First-principles data

Q: What does r2SCAN+rVV10 give for MnCoCuSe3 [P2_1/m]?
A: The magnitude of e²qQ/h at the Co site is 51.6 MHz, the maximum cobalt nuclear quadrupole resonance (NQR) frequency is 10.9 MHz, the V_zz at the Mn nucleus is -2.06 ×10²¹ V/m², the asymmetry parameter η of the Mn EFG tensor is 0.80, the magnitude of e²qQ/h at the Mn site is 16.4 MHz and the maximum manganese nuclear quadrupole resonance (NQR) frequency is 4.49 MHz.